DFT results

(CH3)3CNH2 adsorbed on Ir(111) precovered with 3.1 acac per nm², 1.61 nm² cell, acac: acetylacetonate
functional: rev-vdW-DF2
remark: the layer rearranges into a higher form than its reference, and a lower one may exist; the layer has a lower arrangement that the search missed; the search may have missed a lower arrangement of the layer
shortest N–Ir bond length between adsorbate and surface: 2.19 Å
maximum C–C bond distance in the adsorbate: 1.54 Å
C–N bond length in the adsorbate: 1.51 Å